Computed values

At the r²SCAN+D3(BJ) level, the (001) surface of Sr5Se4Te (space group I4/m) (12.6 Å film) shows an E_surf of 0.49 J m⁻².
According to BEEF-vdW, Ba2SrMg(110) surface (space group P4mm, tetragonal) (9.0 Å thick film) (remark: doubtful: it includes the strain energy of another functional's geometry) has an E_surf of 0.37 J m⁻².
According to MACE-MPA-0 (machine-learned potential), SrRuAlO6(11-20) surface (space group P312, trigonal) (10.0 Å thick film) has an E_surf of 0.57 J m⁻².
At the r²SCAN+rVV10 level, Ac4CoCl5(100) surface (space group Immm, orthorhombic) (8.0 Å thick film) shows an E_surf of 0.71 J m⁻².